Calculated properties

DD-r²SCAN + one-dimensional multiphonon theory with HSE06 coupling predicts that a substitutional Ni impurity at the Y site in cubic yttrium sesquioxide (Y site surrounded by 6 O atoms averaging 2.28 Å away, m_tot(q = -1) = 2 μB, m_tot(q = -2) = 1 μB, q = -2 not in its ground-state configuration) (remark: a real capture probably passes through an excited state; one vibration describes it poorly; other routes probably dominate; such values missed their lab check badly, and real capture can be far faster) has a direct NMP electron capture cross section, 300 K, charge state -1 of 1.6e-23 cm².
HISS + one-dimensional multiphonon theory with HSE06 coupling predicts that a substitutional Ge impurity at the La site in hexagonal lanthanum sesquioxide (P-3m1, no. 164) (spin magnetic moments of 1 and 0 μB in charge states 0 and -1, respectively, metastable in charge state 0) (remark: one charge is never the lowest (negative U); depends on where the coupling is taken; such values missed their lab check badly, and real capture can be far faster) has a direct NMP electron capture cross section, 300 K, charge state 0 of 1.6e-20 cm².
HISS + one-dimensional multiphonon theory with HSE06 coupling gives Ga on Ge's site next to In on Ge's site in diamond-cubic Ge (Fd-3m) (net spin 1 μB at charge -1 and 0 μB at charge -2) (remark: the pair isn't bound at some charges; such values missed their lab check badly, and real capture can be far faster) a direct NMP electron capture cross section, 300 K, charge state -1 of 3.2e-18 cm².
DD-r²SCAN + one-dimensional multiphonon theory with HSE06 coupling predicts that a substitutional N impurity at the O site in theta-aluminum(III) oxide (O site surrounded by 4 Al atoms averaging 1.93 Å away, m_tot(q = 0) = 1 μB, m_tot(q = -1) = 0 μB, q = 0 not in its ground-state configuration) (remark: from an extrapolated curve; such values missed their lab check badly, and real capture can be far faster) has a direct multiphonon hole capture cross-section at room temperature, charge state -1 of 1.4e-16 cm².
HISS + one-dimensional multiphonon theory with HSE06 coupling predicts that the H–Ge complex (H_{i}–Ge_{Si}) in beta-trisilicon tetranitride (spin magnetic moments of 1 and 0 μB in charge states 0 and -1, respectively) (remark: it has rearranged away from the named sites; one charge is never the lowest (negative U); other routes probably dominate; such values missed their lab check badly, and real capture can be far faster) has a direct multiphonon hole capture cross-section at room temperature, charge state -1 of 2.2e-20 cm².
HSE06 + one-dimensional multiphonon theory gives the vacancy–W complex (v_{O}–W_{Hf}) in monoclinic hafnium(IV) oxide (on O bonded to 3 Hf at 2.08 Å on average, magnetization 3 μB per cell at charge -1 and 2 μB per cell at charge -2) (remark: the spin is unsure; the carrier changes its orbital on the way; from an extrapolated curve; other routes probably dominate; such values missed their lab check badly, and real capture can be far faster) a direct NMP electron capture cross section, 300 K, charge state -1 of 1.7e-18 cm², a direct NMP electron capture cross section, 150 K, charge state -1 of 4.8e-19 cm², a direct NMP electron capture cross section, 450 K, charge state -1 of 2.7e-18 cm², a direct multiphonon rate coefficient for electron capture at room temperature into the defect with initial charge q = -1 of 1.6e-11 cm³/s and an activation energy of the electron capture cross-section near 300 K, charge state -1 of 0.04 eV.
HSE06 + one-dimensional multiphonon theory gives a substitutional Au impurity at the In site in bixbyite diindium trioxide (on In bonded to 6 O at 2.18 Å on average, magnetization 0 μB per cell at charge +2 and 1 μB per cell at charge +1) (remark: one charge is never the lowest (negative U); the carrier changes its orbital on the way; the host also self-traps holes; other routes probably dominate; the repulsion is overstated; such values missed their lab check badly, and real capture can be far faster) a direct multiphonon hole capture cross-section at room temperature, charge state +1 of 1.4e-21 cm², a direct multiphonon hole capture cross-section at 150 K, charge state +1 of 3.2e-23 cm², a direct multiphonon hole capture cross-section at 450 K, charge state +1 of 7.4e-21 cm², a direct multiphonon hole capture coefficient at room temperature for the defect in charge state +1 of 7.1e-15 cm³/s and a thermal activation energy of σp near 300 K, hole capture by the defect in charge state +1 of 0.12 eV.
r²SCAN + one-dimensional multiphonon theory with HSE06 coupling predicts that C on Al's site in wurtzite AlN (P63mc) (net spin 1 μB at charge -2 and 0 μB at charge -3, in a metastable form at charge -2) (remark: one charge is never the lowest (negative U); such values missed their lab check badly, and real capture can be far faster) has a direct NMP electron capture cross section, 300 K, charge state -2 of 8.3e-21 cm².
HISS + one-dimensional multiphonon theory with HSE06 coupling predicts that the Ga–P complex (Ga_{i}–P_{N}) in GaN (gallium mononitride) (spin magnetic moments of 0 and 1 μB in charge states +3 and +2, respectively, metastable in charge state +2) (remark: one charge is never the lowest (negative U); from an extrapolated curve; depends on where the coupling is taken; such values missed their lab check badly, and real capture can be far faster) has a direct NMP electron capture cross section, 300 K, charge state +3 of 3.7e-14 cm².
DD-r²SCAN + one-dimensional multiphonon theory with HSE06 coupling gives interstitial O in beta-Ga2O3 (C2/m) (net spin 1 μB at charge +1 and 0 μB at charge 0) (remark: the host also self-traps holes; from an extrapolated curve; such values missed their lab check badly, and real capture can be far faster) a direct multiphonon hole capture cross-section at room temperature, charge state 0 of 6.6e-16 cm².
DD-r²SCAN + one-dimensional multiphonon theory with HSE06 coupling predicts that a substitutional N impurity at the O site in ordered Hf0.5Zr0.5O2 (Pc, no. 7) (O site, CN = 1 Hf + 2 Zr, ⟨d⟩ = 2.11 Å, M = 0 μB (q = +3) and 1 μB (q = +2), metastable geometry for q = +2) (remark: it has rearranged away from the named sites; a lower electronic state was found; the carrier changes its orbital on the way; one vibration describes it poorly; the host also self-traps holes; such values missed their lab check badly, and real capture can be far faster) has a direct multiphonon hole capture cross-section at room temperature, charge state +2 of 3.1e-19 cm².
DD-r²SCAN + one-dimensional multiphonon theory with HSE06 coupling predicts that a vacancy of O in rutile TiO2 (P42/mnm) (net spin 0 μB at charge +2 and 1 μB at charge +1) (remark: depends on the cell's size; from an extrapolated curve; other routes probably dominate; such values missed their lab check badly, and real capture can be far faster) has a direct NMP electron capture cross section, 300 K, charge state +2 of 6.5e-16 cm².